Task: estimate the r2SCAN+rVV10 result for O2 on clean Ge(100)-p(2×2) with buckled dimers (molecularly adsorbed at 0.78 per nm²) (remark: at best metastable, as a reacted form is lower in r2SCAN+rVV10).
Answer: shortest bond from adsorbate O to surface Ge 1.86 Å and largest change in O-O bond length on adsorption 0.266 Å